Simulation summary

| formula | symmetry | system | theory | remark | result |
|---|---|---|---|---|---|
| ordered Sc0.125Al0.875N | Cm, monoclinic | Cr(i), chemically ordered alloy | r2SCAN with HSE06 band edges | a lower state may be missing; an unsure finite-size correction | ZPL energy for electron capture by the +3 charge state 2.86 eV; lattice relaxation energy for electron capture by the +3 charge state 0.73 eV; mean phonon energy E_ph for capture of an electron by the +3 charge state 61 meV; classical energy barrier to non-radiative electron capture by the defect in charge state +3 1.56 eV; luminescence band width at room temperature for capture of an electron by the defect with charge +3 0.55 eV |
| HfO2 | Pca21 | Nb on Hf's site | DD-RSH-CAM | this method missed its lab check on levels | zero-phonon line (ZPL) for hole capture at q = 0 4.41 eV; reorganisation energy λ for hole capture by a centre of charge 0 1.04 eV; mean phonon energy ħω for hole capture at q = 0 76 meV; lower bound on the HR factor for hole capture at charge 0 13.7; classical barrier ΔE_b for non-radiative hole capture in the 0 charge state 2.72 eV; peak photon energy emitted if hole capture by the 0 charge state is radiative 3.37 eV |
| α-GeSe | Pnma | As on Ge's site | r2SCAN+rVV10 with HSE06 band edges | this method missed its lab check on levels | zero-phonon line (ZPL) for hole capture at q = -1 0.82 eV; reorganisation energy λ for hole capture by a centre of charge -1 0.66 eV; mean phonon energy ħω for hole capture at q = -1 6 meV; lower bound on the HR factor for hole capture at charge -1 112.2; classical barrier ΔE_b for non-radiative hole capture in the -1 charge state 0.01 eV |
| polar orthorhombic ZrO2 | - | K(i) | HSE06 | a lower state may be missing; the carriers may be the host's own; this method missed its lab check on levels | zero-phonon line (ZPL) for hole capture at q = 0 4.50 eV; reorganisation energy λ for hole capture by a centre of charge 0 1.17 eV; mean phonon energy ħω for hole capture at q = 0 60 meV; lower bound on the HR factor for hole capture at charge 0 19.3; classical barrier ΔE_b for non-radiative hole capture in the 0 charge state 2.37 eV; peak photon energy emitted if hole capture by the 0 charge state is radiative 3.33 eV |
| tungstenite (WS2) | P63/mmc, hexagonal | C(i) | r2SCAN+rVV10 with HSE06 band edges | a lower state may be missing | ZPL energy for electron capture by the 0 charge state 0.94 eV; lattice relaxation energy for electron capture by the 0 charge state 0.51 eV; mean phonon energy E_ph for capture of an electron by the 0 charge state 24 meV; lower bound on the electron–phonon coupling strength (Huang–Rhys S) for electron capture at defect charge 0 21.3; classical energy barrier to non-radiative electron capture by the defect in charge state 0 0.09 eV; luminescence band width at room temperature for capture of an electron by the defect with charge 0 0.39 eV |
| α-GeTe | R3m, rhombohedral | Ru(Ge) | r2SCAN+rVV10 with HSE06 band edges | this method missed its lab check on levels | ZPL energy for electron capture by the -2 charge state 0.44 eV; lattice relaxation energy for electron capture by the -2 charge state 0.07 eV; luminescence band width at room temperature for capture of an electron by the defect with charge -2 0.14 eV |
| Ge | - | Pt(Ge) | DD-RSH-CAM | an unsure finite-size correction; this method missed its lab check on levels | zero-phonon line (ZPL) for hole capture at q = -1 0.48 eV |
| 4H-SiC | - | Cr(Si), at the 2b Wyckoff position with 4 C nearest neighbours, average distance 1.89 Å | DD-RSH-CAM | this method missed its lab check on levels | zero-phonon line (ZPL) for hole capture at q = -1 2.23 eV; reorganisation energy λ for hole capture by a centre of charge -1 0.43 eV; mean phonon energy ħω for hole capture at q = -1 85 meV; lower bound on the HR factor for hole capture at charge -1 5.1; classical barrier ΔE_b for non-radiative hole capture in the -1 charge state 1.86 eV; peak photon energy emitted if hole capture by the -1 charge state is radiative 1.80 eV |
| bixbyite In2O3 | Ia-3 | interstitial Ti | r2SCAN with HSE06 band edges + a polaron self-interaction correction | a lower state may be missing; an unsure finite-size correction | zero-phonon line (ZPL) for hole capture at q = +3 1.74 eV; reorganisation energy λ for hole capture by a centre of charge +3 0.99 eV; mean phonon energy ħω for hole capture at q = +3 59 meV; lower bound on the HR factor for hole capture at charge +3 16.9; classical barrier ΔE_b for non-radiative hole capture in the +3 charge state 0.14 eV; full width at half maximum of the emission band at room temperature for hole capture at charge +3 0.63 eV |
| Dy2O3 | Ia-3, cubic | F(i) | r2SCAN with HSE06 band edges + a polaron self-interaction correction | a lower state may be missing | ZPL energy for electron capture by the 0 charge state 4.51 eV; lattice relaxation energy for electron capture by the 0 charge state 1.16 eV; mean phonon energy E_ph for capture of an electron by the 0 charge state 46 meV; lower bound on the electron–phonon coupling strength (Huang–Rhys S) for electron capture at defect charge 0 25.3; classical energy barrier to non-radiative electron capture by the defect in charge state 0 2.41 eV; luminescence band width at room temperature for capture of an electron by the defect with charge 0 0.64 eV |
| AlAs | - | F(As) | r2SCAN with HSE06 band edges | - | ZPL energy for electron capture by the +2 charge state 1.18 eV; lattice relaxation energy for electron capture by the +2 charge state 0.40 eV; mean phonon energy E_ph for capture of an electron by the +2 charge state 22 meV; lower bound on the electron–phonon coupling strength (Huang–Rhys S) for electron capture at defect charge +2 18.4; classical energy barrier to non-radiative electron capture by the defect in charge state +2 0.38 eV; luminescence band width at room temperature for capture of an electron by the defect with charge +2 0.35 eV |
| trigonal LiNbO3 | - | Sn(Nb) | r2SCAN with HSE06 band edges + a polaron self-interaction correction | this method missed its lab check on levels | ZPL energy for electron capture by the 0 charge state 3.81 eV; lattice relaxation energy for electron capture by the 0 charge state 1.30 eV; mean phonon energy E_ph for capture of an electron by the 0 charge state 55 meV; lower bound on the electron–phonon coupling strength (Huang–Rhys S) for electron capture at defect charge 0 23.8; classical energy barrier to non-radiative electron capture by the defect in charge state 0 1.22 eV; luminescence band width at room temperature for capture of an electron by the defect with charge 0 0.71 eV |
| AlSb | - | Zr(Al) | HSE06 | this method missed its lab check on levels | ZPL energy for electron capture by the +1 charge state 0.96 eV; lattice relaxation energy for electron capture by the +1 charge state 0.08 eV; emission maximum assuming radiative electron capture by a center of charge +1 0.88 eV; luminescence band width at room temperature for capture of an electron by the defect with charge +1 0.15 eV |
| cristobalite-like GeSe2 | I-42d, tetragonal | vanadium incorporated on the germanium sublattice | HSE06 | this method missed its lab check on levels | ZPL energy for electron capture by the 0 charge state 1.40 eV; lattice relaxation energy for electron capture by the 0 charge state 0.35 eV; mean phonon energy E_ph for capture of an electron by the 0 charge state 27 meV; lower bound on the electron–phonon coupling strength (Huang–Rhys S) for electron capture at defect charge 0 13.1; classical energy barrier to non-radiative electron capture by the defect in charge state 0 0.80 eV; emission maximum assuming radiative electron capture by a center of charge 0 1.06 eV |
| YAl3N4 | Cm | B on N's site, an ordered alloy, on the 2a site with 2 Al + 2 Y neighbours at a mean 1.99 Å | HSE06 | a charge may not be stable | zero-phonon line (ZPL) for hole capture at q = +1 2.36 eV; reorganisation energy λ for hole capture by a centre of charge +1 0.66 eV; mean phonon energy ħω for hole capture at q = +1 97 meV; lower bound on the HR factor for hole capture at charge +1 6.9; classical barrier ΔE_b for non-radiative hole capture in the +1 charge state 1.08 eV; peak photon energy emitted if hole capture by the +1 charge state is radiative 1.69 eV |
| InP | - | C(In) | r2SCAN+rVV10 with HSE06 band edges | this method missed its lab check on levels | zero-phonon line (ZPL) for hole capture at q = 0 0.87 eV |
| 2H-MoS2 | - | Li(Mo) | DD-RSH-CAM | a lower state may be missing | zero-phonon line (ZPL) for hole capture at q = -2 0.88 eV; reorganisation energy λ for hole capture by a centre of charge -2 0.04 eV; peak photon energy emitted if hole capture by the -2 charge state is radiative 0.84 eV; full width at half maximum of the emission band at room temperature for hole capture at charge -2 0.11 eV |
| rutile GeO2 | P42/mnm, tetragonal | Mo(Ge) | DD-RSH-CAM | - | zero-phonon line (ZPL) for hole capture at q = 0 3.08 eV; reorganisation energy λ for hole capture by a centre of charge 0 0.91 eV; mean phonon energy ħω for hole capture at q = 0 96 meV; lower bound on the HR factor for hole capture at charge 0 9.5; classical barrier ΔE_b for non-radiative hole capture in the 0 charge state 1.30 eV; peak photon energy emitted if hole capture by the 0 charge state is radiative 2.17 eV |
| cubic BP | - | Zn on B's site | DD-RSH-CAM | a charge may not be stable; this method missed its lab check on levels | ZPL energy for electron capture by the 0 charge state 1.40 eV |
| AlN | - | Li(Al) | DD-RSH-CAM | - | ZPL energy for electron capture by the -1 charge state 3.88 eV; lattice relaxation energy for electron capture by the -1 charge state 0.88 eV; mean phonon energy E_ph for capture of an electron by the -1 charge state 77 meV; lower bound on the electron–phonon coupling strength (Huang–Rhys S) for electron capture at defect charge -1 11.3; classical energy barrier to non-radiative electron capture by the defect in charge state -1 2.59 eV; emission maximum assuming radiative electron capture by a center of charge -1 3.01 eV |
| ordered In0.125Al0.875N | Cm, monoclinic | As(N), chemically ordered alloy, 2a site, 4 Al neighbors, mean bond length 1.94 Å | DD-RSH-CAM | - | ZPL energy for electron capture by the +1 charge state 3.64 eV; lattice relaxation energy for electron capture by the +1 charge state 0.79 eV; mean phonon energy E_ph for capture of an electron by the +1 charge state 63 meV; lower bound on the electron–phonon coupling strength (Huang–Rhys S) for electron capture at defect charge +1 12.5; classical energy barrier to non-radiative electron capture by the defect in charge state +1 2.59 eV; emission maximum assuming radiative electron capture by a center of charge +1 2.85 eV |
| Pb2ZrTiO6 | R3m | F on O's site, on the 9b site with 1 Ti + 1 Zr neighbours at a mean 2.05 Å | HSE06 | this method missed its lab check on levels | zero-phonon line (ZPL) for hole capture at q = 0 3.10 eV; reorganisation energy λ for hole capture by a centre of charge 0 1.03 eV; mean phonon energy ħω for hole capture at q = 0 79 meV; classical barrier ΔE_b for non-radiative hole capture in the 0 charge state 1.04 eV; peak photon energy emitted if hole capture by the 0 charge state is radiative 2.07 eV; full width at half maximum of the emission band at room temperature for hole capture at charge 0 0.71 eV |
| ZrSiO4 | I41/amd | Ti on Zr's site | r2SCAN with HSE06 band edges | this method missed its lab check on levels | zero-phonon line (ZPL) for hole capture at q = -1 4.14 eV; reorganisation energy λ for hole capture by a centre of charge -1 0.75 eV; mean phonon energy ħω for hole capture at q = -1 89 meV; lower bound on the HR factor for hole capture at charge -1 8.5; classical barrier ΔE_b for non-radiative hole capture in the -1 charge state 3.81 eV; full width at half maximum of the emission band at room temperature for hole capture at charge -1 0.63 eV |
| anatase TiO2 | I41/amd | Ir on Ti's site | HSE06 | - | ZPL energy for electron capture by the +2 charge state 2.02 eV; lattice relaxation energy for electron capture by the +2 charge state 0.74 eV; mean phonon energy E_ph for capture of an electron by the +2 charge state 84 meV; lower bound on the electron–phonon coupling strength (Huang–Rhys S) for electron capture at defect charge +2 8.8; classical energy barrier to non-radiative electron capture by the defect in charge state +2 0.55 eV; emission maximum assuming radiative electron capture by a center of charge +2 1.28 eV |
| GaAs | - | Re(Ga) | HSE06 | - | ZPL energy for electron capture by the +1 charge state 1.11 eV; lattice relaxation energy for electron capture by the +1 charge state 0.08 eV; emission maximum assuming radiative electron capture by a center of charge +1 1.03 eV; luminescence band width at room temperature for capture of an electron by the defect with charge +1 0.15 eV |
| GaAl7N8 | Cm | interstitial B, an ordered alloy | r2SCAN with HSE06 band edges | a lower state may be missing; an unsure finite-size correction | ZPL energy for electron capture by the +3 charge state 2.90 eV; lattice relaxation energy for electron capture by the +3 charge state 1.06 eV; mean phonon energy E_ph for capture of an electron by the +3 charge state 71 meV; lower bound on the electron–phonon coupling strength (Huang–Rhys S) for electron capture at defect charge +3 15.0; classical energy barrier to non-radiative electron capture by the defect in charge state +3 0.80 eV; luminescence band width at room temperature for capture of an electron by the defect with charge +3 0.69 eV |
| cubic diamond (C) | - | Na(i) | r2SCAN with HSE06 band edges | the carriers may be the host's own; a lower state may be missing | zero-phonon line (ZPL) for hole capture at q = 0 3.81 eV; reorganisation energy λ for hole capture by a centre of charge 0 1.16 eV; mean phonon energy ħω for hole capture at q = 0 61 meV; lower bound on the HR factor for hole capture at charge 0 19.0; classical barrier ΔE_b for non-radiative hole capture in the 0 charge state 1.52 eV; full width at half maximum of the emission band at room temperature for hole capture at charge 0 0.69 eV |
| cuprite Cu2O | - | Bi(Cu) | HSE06 | - | ZPL energy for electron capture by the +1 charge state 1.35 eV; lattice relaxation energy for electron capture by the +1 charge state 0.11 eV; mean phonon energy E_ph for capture of an electron by the +1 charge state 53 meV; classical energy barrier to non-radiative electron capture by the defect in charge state +1 3.36 eV; emission maximum assuming radiative electron capture by a center of charge +1 1.23 eV; luminescence band width at room temperature for capture of an electron by the defect with charge +1 0.21 eV |
| Al7BN8 | Cm, monoclinic | Mo(Al), chemically ordered alloy, 4b site, 4 N neighbors, mean bond length 1.90 Å | HSE06 | - | ZPL energy for electron capture by the +2 charge state 2.93 eV; lattice relaxation energy for electron capture by the +2 charge state 0.79 eV; mean phonon energy E_ph for capture of an electron by the +2 charge state 93 meV; classical energy barrier to non-radiative electron capture by the defect in charge state +2 1.44 eV; emission maximum assuming radiative electron capture by a center of charge +2 2.13 eV; luminescence band width at room temperature for capture of an electron by the defect with charge +2 0.66 eV |
| Si | - | substitutional vanadium | HSE06 | not converged with the cell's size; this method missed its lab check on levels | ZPL energy for electron capture by the 0 charge state 0.71 eV; lattice relaxation energy for electron capture by the 0 charge state 0.18 eV; mean phonon energy E_ph for capture of an electron by the 0 charge state 36 meV; lower bound on the electron–phonon coupling strength (Huang–Rhys S) for electron capture at defect charge 0 5.1; classical energy barrier to non-radiative electron capture by the defect in charge state 0 0.39 eV; emission maximum assuming radiative electron capture by a center of charge 0 0.53 eV |
| hexagonal La2O3 | P-3m1 | N on O's site, on the 1a site with 6 La + 6 O neighbours at a mean 2.94 Å | HSE06 | not checked against measurements | ZPL energy for electron capture by the 0 charge state 2.97 eV; lattice relaxation energy for electron capture by the 0 charge state 1.00 eV; mean phonon energy E_ph for capture of an electron by the 0 charge state 44 meV; lower bound on the electron–phonon coupling strength (Huang–Rhys S) for electron capture at defect charge 0 23.0; classical energy barrier to non-radiative electron capture by the defect in charge state 0 0.97 eV; emission maximum assuming radiative electron capture by a center of charge 0 1.97 eV |
| GaN | - | Fe(Ga) | DD-RSH-CAM | this method missed its lab check on levels | zero-phonon line (ZPL) for hole capture at q = -1 3.43 eV; reorganisation energy λ for hole capture by a centre of charge -1 0.60 eV; mean phonon energy ħω for hole capture at q = -1 79 meV; lower bound on the HR factor for hole capture at charge -1 7.6; classical barrier ΔE_b for non-radiative hole capture in the -1 charge state 3.33 eV; peak photon energy emitted if hole capture by the -1 charge state is radiative 2.83 eV |